{"compound": "SmSI", "space_group": "Pca21", "method": "DFT (PBE)", "ΔHf [eV per atom]": -1.77}
{"compound": "CdZnS2", "space_group": "P-4m2", "method": "r2SCAN+rVV10", "ΔHf [eV per atom]": -0.86}
{"compound": "CrO4Ru", "space_group": "No. 14", "method": "r2SCAN+U", "ΔHf [eV per atom]": -1.70}
{"compound": "CoSeTe", "space_group": "No. 14", "method": "r2SCAN meta-GGA", "ΔHf [eV per atom]": -0.24}
{"compound": "Mg4PdPt", "space_group": "No. 140", "method": "DFT (PBE)", "ΔHf [eV per atom]": -0.59}
{"compound": "LaGdFe2O6", "space_group": "Pmc21", "method": "r2SCAN+U", "ΔHf [eV per atom]": -2.82}
{"compound": "Cd2IP3", "space_group": "No. 15", "method": "r2SCAN+rVV10", "ΔHf [eV per atom]": -0.33}
{"compound": "CaCl12Cr3Cs4", "space_group": "No. 204", "method": "r2SCAN meta-GGA", "ΔHf [eV per atom]": -2.02}
{"compound": "magnesium orthogermanate", "space_group": "No. 227", "method": "r2SCAN meta-GGA", "ΔHf [eV per atom]": -2.57}
{"compound": "O5PaTa", "space_group": "No. 15", "method": "r2SCAN meta-GGA", "ΔHf [eV per atom]": -3.50}
{"compound": "InI", "space_group": "Cmcm", "method": "DFT (PBE)", "ΔHf [eV per atom]": -0.49, "experiment": "formation enthalpy = -27.8 kcal/mol (298 K)"}
{"compound": "FeGeNb", "space_group": "No. 62", "method": "r2SCAN meta-GGA", "ΔHf [eV per atom]": -0.36}